Computed values

1. amorphous In₂O₃, In atom (bonded to 6 O; to 5 O without the defect; 3.31 Å from the defect) at an O vacancy holding one H (charge +1; as H on metal; the missing O was bonded to 3 In; nearest metals In at 1.6 Å, In at 2.2 Å, In at 2.4 Å, In at 3.1 Å and In at 3.8 Å): r2SCAN (remark: such values missed their lab check, which had only other elements; a learned potential made the glass; includes a lasting rearrangement of the glass) ¹¹⁵In NQCC (C_Q) 149 MHz, EFG asymmetry parameter η 0.67